Task: estimate the HSE06 result for a LaPt2B2C(100) slab (space group I4/mmm, tetragonal) (thickness t = 3.8 Å).
Answer: electronic DOS in a window of about ±0.2 eV centered on the Fermi energy 0.268 states/eV per atom